{"compound": "Al₂Si₂O₇", "space_group": "C2/m, monoclinic", "method": "GGA-PBEsol", "volume [Å³/atom]": 9.8}